DFT results

LAK predicts that LuIrGe (#62) (r²SCAN meta-GGA geometry, axes labelled c, a, b from longest to shortest) has a v<sub>F</sub> (Fermi-surface average) of 4.07 ×10⁵ m/s.